1. otherwise Br-saturated Si(001)(2×1), reaction Si2H6(g) → SiH3* + SiH3* (dissociative adsorption) at the two atoms of one dimer (bare Si and bare Si), 2.36 nm² supercell: transition-state theory on rev-vdW-DF2//r2SCAN+rVV10 (remark: r2SCAN+rVV10 missed its lab check on barriers) log10 of the reaction rate per free site in s⁻¹ from the gas at 1 Torr and 400 °C -0.6, log10 of the reaction rate per free site in s⁻¹ from the gas at 1 Torr and 600 °C -0.2, log10 of the reaction rate per free site in s⁻¹ from the gas at 1 Torr and 800 °C 0.2, log10 of the reaction rate per free site in s⁻¹ from the gas at 1 Torr and 1000 °C 0.4, log k (base 10, s⁻¹) referenced to the adsorbed state, T = 400 °C 6.8, log k (base 10, s⁻¹) referenced to the adsorbed state, T = 600 °C 8.0